Within DFT-PBEsol, KLaZrTiO6 [I-4] (-1.5% biaxial strain in the (001) plane) is found to have an E_strained − E_unstrained of 5.930 meV atom⁻¹ and an average in-plane normal stress (+ tensile, − compressive) of -4.835 GPa.

Within SevenNet-l3i5 (machine-learned potential), NbHfCN [P3m1] is found to have a formation energy of -1.11 eV per atom.

Within SevenNet-0 (machine-learned potential), Sn4S5Se3 [Cm] (-1.6% biaxial strain in the (001) plane) is found to have a mean atomic volume of 25.3 A^3/atom.

Al2Co2Ni [P3m1] was studied in LAK, where its electronic DOS in a window of about ±0.2 eV centered on the Fermi energy equals 0.675 states/eV per atom, its spin polarization P close to the Fermi level equals -40.68 % and its largest local magnetic moment (spin contribution) equals 2.043 Bohr magnetons.

Within DFT-PBEsol, Al2In4P5As [Pmm2] is found to have a harmonic mean of the directional hole effective masses of 0.183 m_0, a G_H of 34.93 GPa, an E_VRH of 90.04 GPa, a Poisson's ratio (Hill) of 0.289 and a hardness (Vickers, empirical estimate) of 5.275 GPa.

Within MACE-MPA-0 (machine-learned potential), Ni2Ir4Fe3Si3 [P-3m1] is found to have a lowest zone-center optical phonon frequency (negative if imaginary) of -26.07 cm⁻¹.

Within WC, In3Sb [Pmm2] is found to have an electronic DOS in a window of about ±0.2 eV centered on the Fermi energy of 0.502 states/eV per atom and an average v_F of 8.247 10⁵ m/s.

Within DFT-PBEsol, GeSi3O8 [Cmmm] (remark: without LO-TO splitting) is found to have a highest Γ-point phonon frequency of 900 cm⁻¹.